Computed values

compound & space group & theory & mean bond length at the Te site for 20-fold coordination [Å] \\
\hline
Bi4O4TeSe & Cmmm & r²SCAN & 3.623 \\